Q: What does HSE06 give for Ag2Bi2PdO6 (space group C2/m)?
A: The calculated bandgap is 1.4 eV.

Q: What does r²SCAN give for monoclinic intermetallic Sr2Mg3Cu2 (space group C2/m)?
A: The interband part of Im ε(ω) at a photon energy of 0.5 eV is 76, the interband part of Im ε(ω) at a photon energy of 0.75 eV is 64, the interband part of Im ε(ω) at a photon energy of 1 eV is 33, the interband part of Im ε(ω) at a photon energy of 1.25 eV is 20, the interband part of Im ε(ω) at a photon energy of 1.5 eV is 15 and the interband part of Im ε(ω) at a photon energy of 2 eV is 11.

Task: estimate the r²SCAN result for rhombohedral intermetallic Hf2PdZn16 (space group R3m).
Answer: Hf 5d orbital occupancy per atom 3.8, barycentre of the filled part of the Hf 5d band referenced to the Fermi energy -2.06 eV, Pd 4d orbital occupancy per atom 9.5, barycentre of the filled part of the Pd 4d band referenced to the Fermi energy -3.33 eV, Zn 3d orbital occupancy per atom 10 and barycentre of the filled part of the Zn 3d band referenced to the Fermi energy -7.88 eV

Task: estimate the r2SCAN+SOC result for Ag3InTiS4 (space group P-43m).
Answer: ΔSO 0.075 eV, valence-band spin splitting 0.00 meV, conduction band spin-splitting energy 14 meV and CB spin-splitting coefficient α 0.16 eV Å

Q: What does r2SCAN+rVV10 shifted to the HSE06 gap give for monoclinic C2H8Cl3MnN (space group P2_1/c)?
A: The index of refraction at 589 nm along a principal axis tilted 5° from a is 1.64, the n (E ∥ b, λ = 589 nm) is 1.65 and the refractive index (589 nm, nearly ⊥ ab plane) is 1.68.

Q: What does r2SCAN+U give for triclinic CuMn2(AsO4)2 (space group P-1)?
A: The mean Bader atomic volume of copper is 11.9 Å3, the mean Bader atomic volume of manganese is 11.1 Å3, the mean Bader atomic volume of arsenic is 7.4 Å3 and the mean Bader atomic volume of oxygen is 14.6 Å3.

Q: What does r²SCAN give for tetragonal intermetallic LiY4Ru3 (space group P4/mmm)?
A: The atomic volume is 20 Å3/atom.

Task: estimate the r²SCAN result for monoclinic intermetallic V8Cr2Ir (space group C2/m).
Answer: volume-normalized absorption cross section of a small nanosphere in water (400–700 nm) 9.3 μm²/μm³ and volume-normalized absorption cross section of a small nanosphere in water (700–1350 nm) 3.6 μm²/μm³

Task: estimate the r²SCAN result for W2AlSi (space group P4mm).
Answer: atomic volume 15 Å3/atom

Task: estimate the r²SCAN result for monoclinic sodium cadmium palladium fluoride Na2CdPdF6 (space group P2_1/c).
Answer: sodium electric field gradient (Vzz) 1.06 ×10²¹ V/m², EFG asymmetry parameter η at the Na site 0.33, abs(CQ) for Na 2.67 MHz, highest NQR transition frequency for Na 1.36 MHz, cadmium electric field gradient (Vzz) -15.7 ×10²¹ V/m² and EFG asymmetry parameter η at the Cd site 0.42

Task: estimate the r2SCAN+rVV10 result for hexagonal barium copper antimonide BaCuSb (space group P-6m2).
Answer: Ba 5p orbital occupancy per atom 6.0, barycentre of the filled part of the Ba 5p band referenced to the Fermi energy -14.15 eV, Cu 3d orbital occupancy per atom 9.8, barycentre of the filled part of the Cu 3d band referenced to the Fermi energy -3.18 eV, Sb 5s orbital occupancy per atom 1.7 and barycentre of the filled part of the Sb 5s band referenced to the Fermi energy -9.60 eV

Q: What does r2SCAN+rVV10 give for Sb4Se3S3 (space group Pmc21)?
A: The electron band mass is 0.41 mₑ.

Q: What does r2SCAN+SOC give for monoclinic potassium lithium magnesium chloride KLiMgCl4 (space group P2_1/m)?
A: The Eg (r2SCAN+SOC) is 5.68 eV.

Task: estimate the r2SCAN shifted to the HSE06 gap result for BaCuTiS3 (space group Cmcm).
Answer: refractive index n (λ → ∞) 2.60, high-frequency dielectric constant ε∞ 6.75, refractive index n (λ = 589 nm) 2.96, optical birefringence (λ → ∞) 0.323, optical birefringence at 589 nm 0.768 and optical absorption edge at 1 μm⁻¹ (direct transitions only) 2.12 eV

Q: What does r²SCAN give for monoclinic rhodium platinum germanide RhPtGe4 (space group C2/c)?
A: The ρλ along the worst axis is 24.2 ×10⁻¹⁶ Ω m².

Task: estimate the r²SCAN result for cubic francium vanadium nitride FrVN2 (space group Fd-3m).
Answer: energy separation ΔE to the next valence band 0.00 eV

Q: What does r²SCAN give for gamma-K5YbMo4O16?
A: The calculated bandgap is 1.0 eV.

Task: estimate the r2SCAN+rVV10 result for CsSbSe2 (space group P21/c).
Answer: Bader partial charge averaged over Cs sites 0.80 e, Bader partial charge averaged over Sb sites 0.90 e and Bader partial charge averaged over Se sites -0.85 e

Task: estimate the r²SCAN result for YCuAs2 (space group P4/nmm).
Answer: ħω_p 5.44 eV, rms Fermi velocity ⟨v_F²⟩^(1/2) 11.1 ×10⁵ m/s, bulk resistivity × electron mean free path 20.6 ×10⁻¹⁶ Ω m², minimum plasma energy ħω_p 1.18 eV, maximum plasma frequency 6.61 eV and ρ × λ (best axis) 14.0 ×10⁻¹⁶ Ω m²

Q: What does r²SCAN give for Pd5Au5Zn2 (space group C2/m)?
A: The ρλ along the worst axis is 13.4 ×10⁻¹⁶ Ω m².

Task: estimate the r²SCAN result for tetragonal intermetallic Mg6PdGa (space group I4/mmm).
Answer: Pd 4d projected DOS at the Fermi level (states/eV per Pd atom) 0.13, Ga 4s projected DOS at the Fermi level (states/eV per Ga atom) 0.092 and Ga 4p projected DOS at the Fermi level (states/eV per Ga atom) 0.46

Task: estimate the r²SCAN result for monoclinic intermetallic Au3InSn (space group P2_1/m).
Answer: density of states at the Fermi level 0.35 per eV per atom

Task: estimate the HSE06 result for cubic intermetallic MoFeSn (space group F-43m).
Answer: calculated minimum direct band gap 1.19 eV, calculated electronic band gap Eg with SOC included 0.47 eV and calculated minimum direct band gap with spin-orbit coupling 1.04 eV

Q: What does HSE06 give for tetragonal Na2Cm2Ti3O10 (space group I4/mmm)?
A: The calculated minimum direct band gap is 3.53 eV and the calculated electronic band gap Eg with SOC included is 3.31 eV.